We ran binary-encounter-Bethe (BEB) theory on G0W0 levels//ωB97X-D3(BJ) on gaseous Pd(O2CH) (name: (formato)palladium) (remark: not checked against measurements) and found that its maximum total electron-impact ionization cross section is 12.0 Å² and its electron energy E_max at peak ionization cross section is 86 eV.
We ran binary-encounter-Bethe (BEB) theory on Hartree-Fock orbitals with an ωB97M-V threshold on gaseous GaMe3(NCMe) (name: (acetonitrile)trimethylgallium) (remark: this method missed its lab check) and found that its maximum total electron-impact ionization cross section is 18.9 Å².
When gaseous ZrCl2(NH2)2 (name: diamidodichlorozirconium) is calculated with binary-encounter-Bethe (BEB) theory on G0W0 levels//ωB97X-D3(BJ) (remark: not checked against measurements), the maximum total electron-impact ionization cross section is 17.2 Å² and the electron energy E_max at peak ionization cross section is 72 eV.
We ran binary-encounter-Bethe (BEB) theory on G0W0 levels//ωB97X-D3(BJ) on gaseous GaMe2(NC4H8) (name: dimethyl(pyrrolidino)gallium) (remark: this method missed its lab check) and found that its maximum total electron-impact ionization cross section is 23.4 Å².
When gaseous Ag(PH3) (name: (phosphine)silver) is calculated with binary-encounter-Bethe (BEB) theory on G0W0 levels//ωB97X-D3(BJ) (remark: not checked against measurements), the maximum total electron-impact ionization cross section is 11.7 Å² and the electron energy E_max at peak ionization cross section is 66 eV.
When gaseous InMe(dmp) (name: (3-dimethylaminopropyl)(methyl)indium) is calculated with binary-encounter-Bethe (BEB) theory on Hartree-Fock orbitals with an ωB97M-V threshold (remark: this method missed its lab check), the maximum total electron-impact ionization cross section is 22.7 Å².
When gaseous AlCl (name: aluminium monochloride) is calculated with binary-encounter-Bethe (BEB) theory on Hartree-Fock orbitals with an ωB97M-V threshold (remark: this method missed its lab check), the maximum total electron-impact ionization cross section is 6.76 Å².
We ran binary-encounter-Bethe (BEB) theory on G0W0 levels//ωB97X-D3(BJ) on gaseous SiH(NCO) (name: hydrido(isocyanato)silicon) (remark: this method missed its lab check) and found that its maximum total electron-impact ionization cross section is 8.41 Å².
When gaseous MoCl5(NiPr2) (name: pentachloro(diisopropylamido)molybdenum) is calculated with binary-encounter-Bethe (BEB) theory on G0W0 levels//ωB97X-D3(BJ) (remark: not checked against measurements; spin-contaminated), the maximum total electron-impact ionization cross section is 42.3 Å² and the electron energy E_max at peak ionization cross section is 70 eV.
We ran binary-encounter-Bethe (BEB) theory on G0W0 levels//ωB97X-D3(BJ) on gaseous SiH2(thf) (name: dihydrido(tetrahydrofuran)silicon) (remark: this method missed its lab check) and found that its maximum total electron-impact ionization cross section is 17.3 Å².
When gaseous SeF4 (name: selenium tetrafluoride) is calculated with binary-encounter-Bethe (BEB) theory on G0W0 levels//ωB97X-D3(BJ) (remark: this method missed its lab check), the maximum total electron-impact ionization cross section is 7.83 Å².
When gaseous GeO(OH) (name: hydroxooxogermanium) is calculated with binary-encounter-Bethe (BEB) theory on Hartree-Fock orbitals with an ωB97M-V threshold (remark: this method missed its lab check; its ionization threshold is unsure), the maximum total electron-impact ionization cross section is 5.79 Å².
When gaseous SiH2Ph (name: dihydrido(phenyl)silicon) is calculated with binary-encounter-Bethe (BEB) theory on Hartree-Fock orbitals with an ωB97M-V threshold (remark: this method missed its lab check), the maximum total electron-impact ionization cross section is 16.4 Å².
When gaseous InMe3(CO) (name: carbonyltrimethylindium) is calculated with binary-encounter-Bethe (BEB) theory on Hartree-Fock orbitals with an ωB97M-V threshold (remark: this method missed its lab check), the maximum total electron-impact ionization cross section is 16.1 Å².
When gaseous NiCpH (name: (cyclopentadienyl)hydridonickel) is calculated with binary-encounter-Bethe (BEB) theory on G0W0 levels//ωB97X-D3(BJ) (remark: not checked against measurements), the maximum total electron-impact ionization cross section is 15.2 Å² and the electron energy E_max at peak ionization cross section is 83 eV.
When gaseous Co(acac)(C2H4) (name: (acetylacetonato)(ethylene)cobalt) is calculated with binary-encounter-Bethe (BEB) theory on Hartree-Fock orbitals with an ωB97M-V threshold (remark: not checked against measurements), the maximum total electron-impact ionization cross section is 21.2 Å² and the electron energy E_max at peak ionization cross section is 88 eV.
We ran binary-encounter-Bethe (BEB) theory on G0W0 levels//ωB97X-D3(BJ) on gaseous IrCp(thf) (name: (cyclopentadienyl)(tetrahydrofuran)iridium) (remark: not checked against measurements; a ground state's spin is unsure) and found that its maximum total electron-impact ionization cross section is 36.4 Å² and its electron energy E_max at peak ionization cross section is 68 eV.
When gaseous PbH4 (name: lead tetrahydride) is calculated with binary-encounter-Bethe (BEB) theory on G0W0 levels//ωB97X-D3(BJ) (remark: this method missed its lab check; too low, as an outer core shell is left out), the maximum total electron-impact ionization cross section is 6.15 Å².
When gaseous CrO2H2 (name: dihydridodioxochromium) is calculated with binary-encounter-Bethe (BEB) theory on G0W0 levels//ωB97X-D3(BJ) (remark: not checked against measurements), the maximum total electron-impact ionization cross section is 7.13 Å² and the electron energy E_max at peak ionization cross section is 96 eV.
We ran binary-encounter-Bethe (BEB) theory on Hartree-Fock orbitals with an ωB97M-V threshold on gaseous Mo(CO)5(thf) (name: pentacarbonyl(tetrahydrofuran)molybdenum) (remark: not checked against measurements) and found that its maximum total electron-impact ionization cross section is 28.9 Å² and its electron energy E_max at peak ionization cross section is 87 eV.
We ran binary-encounter-Bethe (BEB) theory on G0W0 levels//ωB97X-D3(BJ) on gaseous BiF3 (name: bismuth trifluoride) (remark: this method missed its lab check) and found that its maximum total electron-impact ionization cross section is 7.39 Å².
We ran binary-encounter-Bethe (BEB) theory on G0W0 levels//ωB97X-D3(BJ) on gaseous BMe2I (name: iododimethylborane) (remark: this method missed its lab check) and found that its maximum total electron-impact ionization cross section is 13.9 Å².
When gaseous GeH2(NMe2)2 (name: bis(dimethylamino)germane) is calculated with binary-encounter-Bethe (BEB) theory on G0W0 levels//ωB97X-D3(BJ) (remark: this method missed its lab check), the maximum total electron-impact ionization cross section is 21.6 Å².
When gaseous TaCl4(OCH2CF3) (name: tetrachloro(2,2,2-trifluoroethoxo)tantalum) is calculated with binary-encounter-Bethe (BEB) theory on G0W0 levels//ωB97X-D3(BJ) (remark: not checked against measurements), the maximum total electron-impact ionization cross section is 25.9 Å² and the electron energy E_max at peak ionization cross section is 82 eV.
When gaseous CoF2Cl (name: chlorodifluorocobalt) is calculated with binary-encounter-Bethe (BEB) theory on G0W0 levels//ωB97X-D3(BJ) (remark: not checked against measurements), the maximum total electron-impact ionization cross section is 8.38 Å² and the electron energy E_max at peak ionization cross section is 104 eV.
When gaseous SiCl(OMe) (name: chloro(methoxo)silicon) is calculated with binary-encounter-Bethe (BEB) theory on Hartree-Fock orbitals with an ωB97M-V threshold (remark: this method missed its lab check), the maximum total electron-impact ionization cross section is 10.2 Å².
When gaseous Sn(nBu)Cl2 (name: butyldichlorotin) is calculated with binary-encounter-Bethe (BEB) theory on G0W0 levels//ωB97X-D3(BJ) (remark: this method missed its lab check), the maximum total electron-impact ionization cross section is 22.9 Å².
When gaseous Ge(O)H2 (name: dihydridooxogermanium) is calculated with binary-encounter-Bethe (BEB) theory on G0W0 levels//ωB97X-D3(BJ) (remark: this method missed its lab check), the maximum total electron-impact ionization cross section is 6.02 Å².
We ran binary-encounter-Bethe (BEB) theory on G0W0 levels//ωB97X-D3(BJ) on gaseous Mo(SiH3)F5 (name: pentafluoro(silyl)molybdenum) (remark: not checked against measurements) and found that its maximum total electron-impact ionization cross section is 14.2 Å² and its electron energy E_max at peak ionization cross section is 99 eV.
When gaseous ClO (name: chlorine monoxide) is calculated with binary-encounter-Bethe (BEB) theory on G0W0 levels//ωB97X-D3(BJ) (remark: this method missed its lab check), the maximum total electron-impact ionization cross section is 4.65 Å².
When gaseous Ru(dmpd) (name: (2,4-dimethylpentadienyl)ruthenium) is calculated with binary-encounter-Bethe (BEB) theory on G0W0 levels//ωB97X-D3(BJ) (remark: not checked against measurements), the maximum total electron-impact ionization cross section is 28.4 Å² and the electron energy E_max at peak ionization cross section is 68 eV.
We ran binary-encounter-Bethe (BEB) theory on G0W0 levels//ωB97X-D3(BJ) on gaseous Hf(OiPr)4 (name: tetraisopropoxohafnium) (remark: not checked against measurements) and found that its maximum total electron-impact ionization cross section is 47.2 Å² and its electron energy E_max at peak ionization cross section is 77 eV.